First-principles data

1. clean Ru(0001) vs. hydroxylated m-ZrO₂(-111) with 4.5 bridging OH/nm², initial uptake of tricarbonyl(trimethylenemethane)ruthenium after the inhibitor trimethoxy(propyl)silane (100 Pa; a full layer wherever it stays), P_prec = 10 Pa: transition-state theory on optB88-vdW//r2SCAN+rVV10 (no better than guessing on published processes) (remark: r2SCAN+rVV10 missed its lab check on sticking probabilities; first steps on ideal surfaces, not a film's selectivity; this approach missed its lab check on selectivity; uptake on Ru(0001) may be too high; uptake on ZrO2 may be too low) log10 of the uptake rate ratio of Ru(0001) to ZrO₂ at 150 °C 33.6, log10 of the uptake rate ratio of Ru(0001) to ZrO₂ at 250 °C 27.1, log10 of the uptake rate ratio of Ru(0001) to ZrO₂ at 350 °C 22.6